According to TM, Sr₃CaZr₄O₁₂ [P-42m] (remark: doubtful: the cell and its end members may not have kept one structure) has an energy of mixing from SrZrO3 and CaZrO3 in the I4/mcm structure of 2.578 meV/atom.